First-principles data

[r2SCAN shifted to the HSE06 gap] SrZrSi3O9 (No. 188): absorption threshold for vertical transitions at α = 1 μm⁻¹ = 6.77 eV, computed absorption onset energy minus bandgap = 0.25 eV, absorption threshold for vertical transitions at α = 10 μm⁻¹ = 7.09 eV, linear absorption coefficient (direct transitions, 589 nm) = 0.00 per μm, limiting efficiency of a 0.5-micrometre-thick solar cell based on the direct absorption spectrum = 0.0 %
[r2SCAN] Ce3Ni4Si4 (Immm): nearest-neighbour Ni–Si distance = 2.29 Å, nearest-neighbour Ce–Ni distance = 3.04 Å, nearest-neighbour Ce–Si distance = 3.05 Å
[r2SCAN] Sc2ZrPt (Cmcm): magnetic moment on the scandium atom = 0.06 μB, magnetic moment on the zirconium atom = 0.08 μB, magnetic moment on the platinum atom = 0.03 μB
[r2SCAN] Ba-Pt-Cd compound BaPt2Cd4 (No. 136): principal component of the electric field gradient at the barium site = -6.44 ×10²¹ V/m², EFG asymmetry (Ba) = 0.70, magnitude of the Ba quadrupole coupling constant = 36.7 MHz, maximum barium nuclear quadrupole resonance (NQR) frequency = 19.8 MHz, principal component of the electric field gradient at the cadmium site = 12.4 ×10²¹ V/m², EFG asymmetry (Cd) = 0.46
[r2SCAN] La-Ni-Cu-Ga compound La2Ni3CuGa4 (No. 115): ωp = 4.25 eV, rms Fermi velocity ⟨v_F²⟩^(1/2) = 4.06 ×10⁵ m/s, interconnect figure of merit ρλ = 11.6 ×10⁻¹⁶ Ω m², plasma frequency along the direction where it is lowest = 3.07 eV, maximum plasma energy ħω_p = 4.73 eV, electrical resistivity times electron mean free path (ρ·λ) for transport along the best axis = 9.24 ×10⁻¹⁶ Ω m²
[r2SCAN] Hf-Ru-In compound Hf2RuIn (No. 123): principal component of the electric field gradient at the hafnium site = 4.27 ×10²¹ V/m², EFG asymmetry (Hf) = 0.00, magnitude of the Hf quadrupole coupling constant = 348 MHz, maximum hafnium nuclear quadrupole resonance (NQR) frequency = 74.5 MHz, principal component of the electric field gradient at the ruthenium site = 3.23 ×10²¹ V/m², EFG asymmetry (Ru) = 0.00
[r2SCAN] calcium yttrium fluoride (CaY2F8) (No. 12): electron effective mass along an axis tilted 23 degrees from [101] = 0.99 m_e, electron effective mass along an axis tilted 4 degrees from [10−1] = 1.1 m_e, effective mass of electrons along the crystallographic b axis = 1.3 m_e
[r2SCAN] Mn-Co-Zn compound MnCo5Zn2 (No. 139): log-log slope of magnetic moment versus volume = 0.64, bulk modulus under hydrostatic loading = 166 GPa
[r2SCAN+rVV10] Sr2AlSbTe5 (No. 36): computed direct band gap = 1.57 eV, computed band gap including spin-orbit coupling = 1.17 eV
[r2SCAN] copper chromium hafnium sulfide (CuCrHfS4) (No. 8): rigidity modulus = 32.0 GPa, modulus of elasticity = 82.7 GPa, Poisson ratio = 0.29, density = 5.13 g cm⁻³, bulk modulus under hydrostatic loading = 65.8 GPa, AU = 1.5
[r2SCAN] Y2MnZnC (P4/mmm): maximum spin moment within an atomic sphere = 2.94 μB
[r2SCAN] filled skutterudite GdFe4P12: imaginary part of the dielectric constant due to interband transitions at 0.5 eV = 14, imaginary part of the dielectric constant due to interband transitions at 0.75 eV = 5.4, imaginary part of the dielectric constant due to interband transitions at 1 eV = 3.2, imaginary part of the dielectric constant due to interband transitions at 1.25 eV = 1.7, imaginary part of the dielectric constant due to interband transitions at 1.5 eV = 6.5, imaginary part of the dielectric constant due to interband transitions at 2 eV = 11